r²SCAN predicts that rhombohedral ScTi2W4C7 (space group R-3m) has a B0 of 320 GPa.
the study of adsorption in HSE06+D4 (starting from r2SCAN's structures) predicts that a (010)-oriented orthorhombic CaNdAlO4 surface (space group Cmmm) has an OH adsorption energy (HSE06+D4) of 1.40 eV.
r²SCAN gives trigonal Zr2N2Te (space group P-3m1) a B0 of 140 GPa.
r2SCAN+rVV10 predicts that Bi2Cd3OF10 (space group P1) has a density of 7.32 g/cm^3, a formation energy with respect to competing phases of 34 meV atom⁻¹ and a cohesive energy of 3.74 eV/atom.
r²SCAN predicts that monoclinic LiLu2CuSe4 (space group P21/c) has a B0 of 59 GPa.
r2SCAN+U gives hexagonal KCoO2 (space group P63/mmc) a B0 of 147 GPa.
r2SCAN+rVV10 gives monoclinic Li7Ag5Sc4Sn4O20 (space group C2/m) a B0 of 107 GPa.
r²SCAN gives orthorhombic Ni2Pd4GaSi5 (space group Pmn21) an enthalpy of formation of -0.50 eV/atom.
r2SCAN+rVV10 gives monoclinic YZr2O5Cl (space group P21/c) a shear modulus G of 55 GPa and an elastic modulus (E) of 137 GPa.
r²SCAN predicts that tetragonal Pd3Te (space group I-4) has an atomic volume of 17.4 Å3/atom.
r²SCAN predicts that cubic Sc4CoSb4 (space group P-43m) has an enthalpy of formation of -0.93 eV/atom.
an estimate of Ce³⁺'s light (r2SCAN+U ΔSCF and a learned potential's force constants) predicts that tetragonal La5LuSi12N22 (space group P4nc) has an estimated Stokes shift of the Ce³⁺ emission of 0.36 eV and an estimated FWHM of each of the two Ce³⁺ emission bands at room temperature of 256 meV.
HSE06 gives HgScO2 (space group C2/m) a net magnetic moment μ of 0.00 μB/atom.
DD-r2SCANH with spin-orbit coupling predicts that rhombohedral CaMg2MoO6 (space group R3) has a difference between the lowest direct and fundamental band gaps (E_dir − Eg) in DD-r2SCANH of 0.00 eV.
rev-vdW-DF2 predicts that cubic Li3IrPd4Zn4In4 (space group Fm-3m) has an enthalpy of formation of -0.41 eV/atom.
r²SCAN gives a (201)-oriented tetragonal Ti5Si4 surface (space group P41212) a work function Φ of 4.19 eV.
r²SCAN gives Cs2Na10Pt13Cu10 (space group C2/m) an enthalpy of formation of -0.23 eV/atom.
HSE06 gives rhombohedral Al15WO24 (space group R32) a calculated E_gap with SO coupling of 3.25 eV.
r2SCAN+rVV10 gives Cs3RbLi3Te3 (space group P4/nmm) a B0 of 10 GPa.
HSE06, as a correction to r2SCAN+rVV10 gives a (101)-oriented monoclinic Y4MnS7 surface (space group Cm) an ionization energy (HSE06) of 6.85 eV and a HSE06 electron affinity of the most stable surface of 5.06 eV.
r2SCAN+U predicts that orthorhombic Mg4NiO5 (space group Fdd2) has a highest magnetic moment on any atom of 1.66 μ_B, a magnetisation μ0M of 0.00 T and a FM stabilisation energy against the most favourable competing order of -23 meV per magnetic atom.
As measured, SnO2 (P42/mnm) has a density of 7 g/cm³ (tetragonal) and a cohesive energy of 1381.1 kJ/mol, or 4.7714 eV per atom (enthalpy of atomisation at 298.15 K). r²SCAN predicts that rutile stannic oxide (space group P42/mnm) has a density of 6.90 g/cm^3, a formation energy with respect to competing phases of -514 meV atom⁻¹ and a cohesive energy of 4.85 eV/atom.
r²SCAN predicts that orthorhombic Al18AsN17 (space group Fmm2) has a density of 3.37 g/cm^3, a formation energy with respect to competing phases of 113 meV atom⁻¹ and a cohesive energy of 5.60 eV/atom.
r2SCAN+rVV10 predicts that rhombohedral Sn2AsTe (space group R3m) has an atomic volume of 28.4 Å3/atom.
r2SCAN+U+rVV10 predicts that Fe15O16 (space group P-1) has a density of 5.60 g/cm^3 and a formation energy with respect to competing phases of 31 meV atom⁻¹.
r2SCAN+rVV10 predicts that rhombohedral HgSb2F12 (space group R-3) has an atomic volume of 13.9 Å3/atom.
r²SCAN predicts that rhombohedral TlBa2ReO6 (space group R-3) has a calculated VBM–CBM gap of 1.68 eV.
r2SCAN+rVV10 gives Hg4BeSe5 (space group I-4) a density of 7.72 g/cm^3, a formation energy with respect to competing phases of 35 meV atom⁻¹ and a cohesive energy of 2.39 eV/atom.
r²SCAN gives orthorhombic CsCeZnS3 (space group Cmcm) a density of 4.08 g/cm^3, a formation energy with respect to competing phases of -9 meV atom⁻¹ and a cohesive energy of 4.25 eV/atom.
r²SCAN gives a (010)-oriented monoclinic Hf2Sn surface (space group C2/m) an E_surf of 1.54 J/m^2.
r²SCAN predicts that Ti3TeS4 (space group R-3m) has an atomic volume of 20.1 Å3/atom.
r²SCAN predicts that orthorhombic YCuMg3S5 (space group Pnnm) has a density of 3.51 g/cm^3, a formation energy with respect to competing phases of 41 meV atom⁻¹ and a cohesive energy of 4.40 eV/atom.